Calculated properties

With HSE06 on r2SCAN geometries, we obtain for indium-doped SiGe (F-43m) with a dopant concentration of 7.3×10²⁰ atoms/cm³ (3.12% of the silicon replaced) (neutral dopants arranged periodically in an ordered alloy, fixed undoped r2SCAN cell, without spin-orbit interaction) (remark: not checked against measurements) a distance of EF below the VB edge (undoped host, equal number of holes, jellium countercharge) of 0.295 eV.